DFT results

Q: What does LDA give for a rock-salt BaO supercell with 1 of its 16 Ba atoms replaced by Mg (R3m, stress-free, axes apc ≤ bpc ≤ cpc) (remark: not checked against measurements; includes local shifts around the defects)?
A: The average a-axis polar displacement of barium atoms is 0.059 Å, the average polar displacement of Ba along b is 0.059 Å and the mean polar displacement Δ_Ba along c is 0.059 Å.